DFT results

According to vdW-DF2, a (110) slab of chalcopyrite lithium gallium selenide (10.4 Å thick film) has a valence band maximum below the vacuum level of 6.08 eV.
At the AM05 level, a sheet of WMoTe4 (Cm) (2 layers) (remark: doubtful) shows a valence band maximum below the vacuum level of 4.74 eV.
According to PBE+D4, the (100) surface of CsRbGa2S4 (C2) (7.1 Å film) has a valence band maximum below the vacuum level of 4.48 eV.
At the PBE0 level, a neutral Mo-on-W antisite in a sheet of WMoS4 (36-atom cell) shows a valence band maximum below the vacuum level of 6.69 eV.
At the r2SCANh level, a (100) slab of monoclinic KAgSb₂S₄ (No. 5) (6.8 Å thick film) shows a valence band maximum below the vacuum level of 5.30 eV.
According to HSE06@PBE, a thin film exposing the (10-11) face of NaNbO₃ (sodium niobate) (t ≈ 9 Å, outermost O atoms replaced with Se) has a valence band maximum below the vacuum level of 6.87 eV.
According to HSE06@PBE, a (100) slab of tetragonal Cd₂ZnS₂Se (No. 119) (4.1 Å thick film) has a valence band maximum below the vacuum level of 6.23 eV.
At the DFT (PBEsol) level, a sheet of MoW3S8 shows a valence band maximum below the vacuum level of 5.80 eV.